Computed values

Calculations on an O atom (bonded to 1 In, 1 Ga and 2 Zn at 1.91 to 2.17 Å) in a-InGaZnO₄ (low density, 5.24 g/cc) (defect-free, quenched sample 6) with r²SCAN (remark: such values missed their lab check; a learned potential made the glass; the sign means little, as η is near 1) yield a quadrupole coupling C_Q of ¹⁷O of 2.82 MHz and a field-gradient asymmetry η of 0.96.